DFT results

- amorphous indium zinc oxide with an atomic In:Zn ratio of 5:1, In atom (bonded to 6 O; to 5 O without the defect; 2.92 Å from the defect) at interstitial H (charge -1; as a hydroxyl; nearest metals In at 2.6 Å, In at 2.6 Å, In at 2.7 Å, Zn at 2.9 Å and In at 2.9 Å): r²SCAN (remark: not checked against measurements; a learned potential made the glass; it may ionize in a larger cell; metals trap two of the electrons, and in HSE06 such forms are almost never as stable as charge +1; includes a lasting rearrangement of the glass; without the cell's charged background, about 0.2 eV higher per unit of positive charge; with the core hole its sign may differ) initial-state contribution to the In 1s binding energy shift from the average over In atoms in the defect-free film 0.60 eV, initial-state contribution to the In 1s binding energy shift, referenced to the same atom with no defect present 0.08 eV
- amorphous indium zinc oxide with an atomic In:Zn ratio of 1:1, In atom (bonded to 6 O; to 5 O without the defect; 3.18 Å from the defect) at interstitial H (charge -1; as a hydroxyl; nearest metals In at 2.6 Å, In at 2.7 Å, In at 3.2 Å, In at 3.2 Å and In at 3.4 Å): r²SCAN (remark: not checked against measurements; a learned potential made the glass; it may ionize in a larger cell; metals trap two of the electrons, and in HSE06 such forms are almost never as stable as charge +1; without the cell's charged background, about 0.2 eV higher per unit of positive charge; with the core hole its sign may differ) initial-state contribution to the In 1s binding energy shift from the average over In atoms in the defect-free film 0.39 eV, initial-state contribution to the In 1s binding energy shift, referenced to the same atom with no defect present 0.04 eV